## reaction MoCp2Cl2* → Mo(cyclo[CCHCHCHCH])CpCl2* + H* on Mo(110) precovered with 1.7 (Cp) per nm², 1.75 nm² surface supercell
harmonic transition-state theory on rev-vdW-DF2 results
remark: this method missed its lab check on clean surfaces' barriers; the barrier may be too low, as DFT didn't follow the whole path; any barrier to entering the layer is left out; may be too fast, as any rise to the separated fragments isn't counted
log₁₀ of the reaction probability per gas-surface collision at 300 °C, without blocking by the layer: 0.0

## reaction Ru(MeCp)2* → Ru(cyclo[C(CH2)CHCHCHCH])(MeCp)* + H* on Ru(0001) precovered with 7.5 CO per nm², 1.59 nm² surface supercell
harmonic transition-state theory on optB88-vdW//rev-vdW-DF2 results
remark: the same calculation in rev-vdW-DF2 missed its lab check on clean surfaces' barriers; any barrier to entering the layer is left out; may be too fast, as any rise to the separated fragments isn't counted
log₁₀ of the reaction probability per gas-surface collision at 300 °C, without blocking by the layer: 0.0

## elementary step CH3CH(CH3)OH* → CH3C(CH3)OH* + H* on the Rh(111) surface precovered by 2.5 Me-amd nm⁻², 1.57 nm² cell, Me-amd: N,N'-dimethylacetamidinate
harmonic transition-state theory on r2SCAN+rVV10//rev-vdW-DF2 results
remark: the same calculation in rev-vdW-DF2 missed its lab check on clean surfaces' barriers; any barrier to entering the layer is left out; the slab's lower magnetic state isn't used; may be too fast, as any rise to the separated fragments isn't counted
log₁₀ of the reaction probability per gas-surface collision at 300 °C, without blocking by the layer: -3.3